Computed values

compound & space group & case & theory & result \\
\hline
Mg$_3$BN$_3$ & P4/mmm, No. 123 & - & DFT (PBEsol) & C33 271.3 GPa; C44 21.07 GPa; Hill-averaged Poisson ratio 0.313; polycrystalline longitudinal elastic wave velocity v$_l$ 8.232 km s⁻¹; polycrystalline transverse sound velocity 4.297 km s⁻¹; elastic Debye temperature θ$_D$ 650.7 K \\
Sr$_2$LaTaO$_6$ & R-3, No. 148 & - & r2SCAN meta-GGA & C33 190.0 GPa; C44 37.37 GPa; Hill-averaged Poisson ratio 0.339; polycrystalline longitudinal elastic wave velocity v$_l$ 5.487 km s⁻¹; polycrystalline transverse sound velocity 2.710 km s⁻¹; elastic Debye temperature θ$_D$ 365.0 K \\
LaCoIn$_6$ & P4/mmm, No. 123 & - & DFT (PBEsol) & C33 99.95 GPa; C44 33.04 GPa; Hill-averaged Poisson ratio 0.298; polycrystalline longitudinal elastic wave velocity v$_l$ 3.775 km s⁻¹; polycrystalline transverse sound velocity 2.024 km s⁻¹; elastic Debye temperature θ$_D$ 234.8 K \\
Mg$_3$Y$_3$ZnSi$_2$ & P-62m, No. 189 & - & DFT (PBEsol) & C33 121.2 GPa; C44 74.15 GPa; Hill-averaged Poisson ratio 0.199; polycrystalline longitudinal elastic wave velocity v$_l$ 5.979 km s⁻¹; polycrystalline transverse sound velocity 3.664 km s⁻¹; elastic Debye temperature θ$_D$ 436.6 K \\
W$_2$RuPt$_9$ & P4/mmm, No. 123 & - & HSE06 hybrid DFT & C33 384.0 GPa; C44 133.0 GPa; Hill-averaged Poisson ratio 0.341; polycrystalline longitudinal elastic wave velocity v$_l$ 4.573 km s⁻¹; polycrystalline transverse sound velocity 2.248 km s⁻¹; elastic Debye temperature θ$_D$ 304.5 K \\
Tl3ClBr2 & P-3m1 & - & DFT (PBEsol) & C33 25.51 GPa; C44 14.76 GPa; Hill-averaged Poisson ratio 0.347; polycrystalline longitudinal elastic wave velocity v$_l$ 2.191 km s⁻¹; polycrystalline transverse sound velocity 1.060 km s⁻¹; elastic Debye temperature θ$_D$ 109.4 K \\
CSi$_4$ & I4$_1$/amd, No. 141 & - & r2SCAN meta-GGA & C33 230.5 GPa; C44 104.0 GPa; Hill-averaged Poisson ratio 0.223; hardness (Vickers, empirical estimate) 12.50 GPa; polycrystalline longitudinal elastic wave velocity v$_l$ 9.417 km s⁻¹; polycrystalline transverse sound velocity 5.621 km s⁻¹ \\
GeSi5C6 & P-4m2 & on the lattice of SnSi5C6 & DFT (PBEsol) & C33 335.9 GPa; C44 211.4 GPa; Hill-averaged Poisson ratio 0.132; polycrystalline longitudinal elastic wave velocity v$_l$ 10.64 km s⁻¹; polycrystalline transverse sound velocity 6.927 km s⁻¹; elastic Debye temperature θ$_D$ 1012 K \\
GaAl3P3As & P3m1 & - & PBEsol+D3(BJ) & C33 174.9 GPa; C44 34.35 GPa; Hill-averaged Poisson ratio 0.288; hardness (Vickers, empirical estimate) 6.518 GPa; polycrystalline longitudinal elastic wave velocity v$_l$ 6.729 km s⁻¹; polycrystalline transverse sound velocity 3.669 km s⁻¹ \\
Sc2Rh4CdAl & P4/mmm & - & r2SCAN meta-GGA & C33 255.7 GPa; C44 82.83 GPa; Hill-averaged Poisson ratio 0.301; polycrystalline longitudinal elastic wave velocity v$_l$ 5.592 km s⁻¹; polycrystalline transverse sound velocity 2.985 km s⁻¹; elastic Debye temperature θ$_D$ 397.9 K \\
Sr$_4$CuAuSb$_2$ & P4/mmm, No. 123 & - & vdW-DF3-opt2 & C33 81.29 GPa; C44 20.35 GPa; Hill-averaged Poisson ratio 0.250; polycrystalline longitudinal elastic wave velocity v$_l$ 3.478 km s⁻¹; polycrystalline transverse sound velocity 2.009 km s⁻¹; elastic Debye temperature θ$_D$ 214.9 K \\
MgBi$_2$O$_6$ & P-31m, No. 162 & - & DFT (PBEsol) & C33 110.8 GPa; C44 46.92 GPa; Hill-averaged Poisson ratio 0.303; polycrystalline longitudinal elastic wave velocity v$_l$ 4.656 km s⁻¹; polycrystalline transverse sound velocity 2.475 km s⁻¹; elastic Debye temperature θ$_D$ 351.0 K \\